DFT results

Compound & System & Functional & Remark & Result \\
\hline
clean Ir(111) & Cl atom (bonded to 3 Ir of the surface) of reacted ClF3 (split into Cl (on Ir) and 3 × F (on Ir)), coverage 0.98 per nm² & r²SCAN ΔSCF on r²SCAN+rVV10 geometries & not checked against measurements; other products may be lower & core-level Cl 2p3/2 binding-energy shift (relative to Cl bonded to 3 F in gaseous ClF3, after adding the adsorbate-free surface's work function) -8.50 eV; initial-state part of the Cl 2p3/2 shift (relative to Cl bonded to 3 F in gaseous ClF3, after adding the adsorbate-free surface's work function) -4.13 eV; final-state (screening) part of the Cl 2p3/2 shift (relative to Cl bonded to 3 F in gaseous ClF3, after adding the adsorbate-free surface's work function) -4.37 eV \\
bare NiSi(010), in the setting Pnma, whose b is the shortest axis & Cl atom (in Cl4Si2; bonded to Si, and to Ni of the surface) of reacted Si2Cl6 (split into Cl4Si2 (on Ni and Si) and 2 × Cl (on Si)), coverage 0.89 per nm² & PBEsol ΔSCF on r²SCAN+rVV10 geometries & not checked against measurements; the thin slab distorts; the surface is metastable, as it has a lower form; other products may be lower & core-level Cl 2p3/2 binding-energy shift (relative to Cl bonded to Si in gaseous Si2Cl6, after adding the adsorbate-free surface's work function) -2.62 eV \\
clean RuAl(110) & Cl atom (in Cl3W; bonded to W, and to Ru of the surface) of reacted WCl5 (split into Cl3W (on Al and Ru) and 2 × Cl (on Al and Ru)), coverage 1.00 per nm² & PBEsol ΔSCF on r²SCAN+rVV10 geometries & not checked against measurements; other products may be lower & core-level Cl 2p3/2 binding-energy shift (relative to Cl bonded to H in gaseous HCl, after adding the adsorbate-free surface's work function) -3.82 eV \\
Si(100)-(2×1) with every dimer capped by one NH$_{2}$ and one H, the NH$_{2}$ groups aligned on one side of the row & Cl atom (bonded to B; one of 3 alike) of intact adsorbed BCl3, coverage 0.85 per nm² & PBEsol ΔSCF on r²SCAN+rVV10 geometries & not checked against measurements & core-level Cl 2p3/2 binding-energy shift (relative to Cl bonded to B in gaseous BCl3) -3.42 eV \\
non-crystalline Al$_{2}$O$_{3}$ carrying 7.2 OH per nm² of surface & Cl atom (no bond to the surface; accepting 3 H bonds from O) of reacted SiMe3Cl (split into C3H9Si (on O) and Cl (with no bond to the surface)), coverage 0.90 per nm² & HSE06 ΔSCF on r²SCAN+rVV10 geometries & not checked against measurements; one small patch, and a learned potential made the glass; the surface is metastable, as it has a lower form; other products may be lower & core-level Cl 2p3/2 binding-energy shift (relative to Cl bonded to Si in gaseous SiMe3Cl) -2.19 eV \\
Ru(0001)-p(2×2)-O (θ = 1/4, hcp sites) & Cl atom (bonded to 3 Ru of the surface) of reacted BCl3 (split into BCl2 (on O and Ru) and Cl (on Ru)), coverage 0.99 per nm² & r²SCAN ΔSCF on r²SCAN+rVV10 geometries & not checked against measurements; other products may be lower & core-level Cl 2p3/2 binding-energy shift (relative to Cl bonded to B in gaseous BCl3, after adding the adsorbate-free surface's work function) -2.90 eV; initial-state part of the Cl 2p3/2 shift (relative to Cl bonded to B in gaseous BCl3, after adding the adsorbate-free surface's work function) 0.66 eV; final-state (screening) part of the Cl 2p3/2 shift (relative to Cl bonded to B in gaseous BCl3, after adding the adsorbate-free surface's work function) -3.56 eV \\
clean monoclinic HfO$_{2}$(-111) surface & Cl atom (bonded to Hf of the surface) of the adsorbed product of the step SiMe3Cl → SiMe3* + Cl*, coverage 0.76 per nm² & HSE06 ΔSCF on r²SCAN+rVV10 geometries & not checked against measurements; the product may have lower forms & core-level Cl 2p3/2 binding-energy shift (relative to Cl bonded to Si in gaseous SiMe3Cl) -2.58 eV \\
non-crystalline InGaZnO$_{4}$ carrying 6.9 OH per nm² of surface & Cl atom (bonded to Ti; accepting an H bond from O; one of 3 alike) of intact adsorbed TiCl4, coverage 0.86 per nm² & r²SCAN ΔSCF on r²SCAN+rVV10 geometries & not checked against measurements; one small patch, and a learned potential made the glass; the surface is metastable, as it has a lower form; a bond of the surface opens & core-level Cl 2p3/2 binding-energy shift (relative to Cl bonded to Ti in gaseous TiCl4) -2.53 eV; initial-state part of the Cl 2p3/2 shift (relative to Cl bonded to Ti in gaseous TiCl4) -1.55 eV; final-state (screening) part of the Cl 2p3/2 shift (relative to Cl bonded to Ti in gaseous TiCl4) -0.98 eV \\
bare Cu(111) & Cl atom (bonded to B, and to Cu of the surface; one of 3 alike) of intact adsorbed BCl3, coverage 1.14 per nm² & PBEsol ΔSCF on r²SCAN+rVV10 geometries & not checked against measurements & core-level Cl 2p3/2 binding-energy shift (relative to Cl bonded to B in gaseous BCl3, after adding the adsorbate-free surface's work function) -2.78 eV \\
non-crystalline SiO$_{2}$ carrying 4.1 OH per nm² of surface & Cl atom (in ClH2OSi; bonded to Si; accepting an H bond from O) of the adsorbed product of the step O-SiHCl2* + H2O → O-SiHCl(OH)* + HCl (earlier: SiHCl3 binds at O-H and loses Cl as HCl), coverage 0.69 per nm² & r²SCAN ΔSCF on r²SCAN+rVV10 geometries & not checked against measurements; one small patch, and a learned potential made the glass; the surface is metastable, as it has a lower form; the product may have lower forms & core-level Cl 2p3/2 binding-energy shift (relative to Cl bonded to Si in gaseous SiHCl3) -0.63 eV; initial-state part of the Cl 2p3/2 shift (relative to Cl bonded to Si in gaseous SiHCl3) -0.05 eV; final-state (screening) part of the Cl 2p3/2 shift (relative to Cl bonded to Si in gaseous SiHCl3) -0.58 eV \\
clean Mo(110) & Cl atom (in Cl4Mo; bonded to Mo, and to Mo of the surface; one of 2 alike) of the adsorbed product of the step MoCl5 → MoCl4* + Cl*, coverage 0.89 per nm² & PBEsol ΔSCF on r²SCAN+rVV10 geometries & not checked against measurements; the product may have lower forms & core-level Cl 2p3/2 binding-energy shift (relative to Cl bonded to H in gaseous HCl, after adding the adsorbate-free surface's work function) -3.68 eV \\
bare β-Si$_{3}$N$_{4}$ (0001) surface & Cl atom (bonded to Hf) of intact adsorbed HfCl4, coverage 0.67 per nm² & PBEsol ΔSCF on r²SCAN+rVV10 geometries & not checked against measurements; the surface is metastable, as it has a lower form; partly dissociated, with a bond stretched by over 18% & core-level Cl 2p3/2 binding-energy shift (relative to Cl bonded to Hf in gaseous HfCl4) -2.28 eV \\
clean (001)-oriented C54 TiSi$_{2}$ surface & Cl atom (bonded to Ta, and to Ti of the surface; one of 4 alike) of intact adsorbed TaCl5, coverage 0.64 per nm² & r²SCAN ΔSCF on r²SCAN+rVV10 geometries & not checked against measurements; the thin slab distorts; the surface is metastable, as it has a lower form; at best metastable, as a reacted form is lower & core-level Cl 2p3/2 binding-energy shift (relative to Cl bonded to Ta in gaseous TaCl5, 2.32 Å from its heavy neighbour, after adding the adsorbate-free surface's work function) -3.17 eV; initial-state part of the Cl 2p3/2 shift (relative to Cl bonded to Ta in gaseous TaCl5, 2.32 Å from its heavy neighbour, after adding the adsorbate-free surface's work function) -0.87 eV; final-state (screening) part of the Cl 2p3/2 shift (relative to Cl bonded to Ta in gaseous TaCl5, 2.32 Å from its heavy neighbour, after adding the adsorbate-free surface's work function) -2.30 eV \\
clean W(110) & Cl atom (bonded to Si, and to W of the surface) of intact adsorbed SiMe3Cl, coverage 0.88 per nm² & r²SCAN ΔSCF on r²SCAN+rVV10 geometries & not checked against measurements; at best metastable, as a reacted form is lower & core-level Cl 2p3/2 binding-energy shift (relative to Cl bonded to Si in gaseous SiMe3Cl, after adding the adsorbate-free surface's work function) -0.46 eV; initial-state part of the Cl 2p3/2 shift (relative to Cl bonded to Si in gaseous SiMe3Cl, after adding the adsorbate-free surface's work function) 2.13 eV; final-state (screening) part of the Cl 2p3/2 shift (relative to Cl bonded to Si in gaseous SiMe3Cl, after adding the adsorbate-free surface's work function) -2.59 eV \\
AlN(0001) with NH$_{3}$ adsorbed on a quarter of the first-layer Al atoms and NH$_{2}$ on all the others & Cl atom (no bond to the surface; accepting 3 H bonds from N) of reacted HCl (split into Cl (with no bond to the surface) and H (on N)), coverage 1.00 per nm² & r²SCAN ΔSCF on r²SCAN+rVV10 geometries & not checked against measurements; the slab has an unscreened polarization field; other products may be lower & core-level Cl 2p3/2 binding-energy shift (relative to Cl bonded to H in gaseous HCl) -6.62 eV; initial-state part of the Cl 2p3/2 shift (relative to Cl bonded to H in gaseous HCl) -4.21 eV; final-state (screening) part of the Cl 2p3/2 shift (relative to Cl bonded to H in gaseous HCl) -2.41 eV \\
bare anatase TiO2(101) & Cl atom (in Cl3MoO; bonded to Mo, and to Ti of the surface) of reacted MoOCl4 (split into Cl3MoO (on O and Ti) and Cl (on Ti)), coverage 0.86 per nm² & PBEsol ΔSCF on r²SCAN+rVV10 geometries & not checked against measurements; other products may be lower & core-level Cl 2p3/2 binding-energy shift (relative to Cl bonded to Mo in gaseous MoOCl4) -1.85 eV \\
clean Rh(111) & Cl atom (bonded to 3 Rh of the surface; one of 4 alike) of reacted GeCl4 (split into Ge (on Rh) and 4 × Cl (on Rh)), coverage 1.01 per nm² & r²SCAN ΔSCF on r²SCAN+rVV10 geometries & not checked against measurements; other products may be lower & core-level Cl 2p3/2 binding-energy shift (relative to Cl bonded to Ge in gaseous GeCl4, after adding the adsorbate-free surface's work function) -2.80 eV; initial-state part of the Cl 2p3/2 shift (relative to Cl bonded to Ge in gaseous GeCl4, after adding the adsorbate-free surface's work function) 0.49 eV; final-state (screening) part of the Cl 2p3/2 shift (relative to Cl bonded to Ge in gaseous GeCl4, after adding the adsorbate-free surface's work function) -3.29 eV \\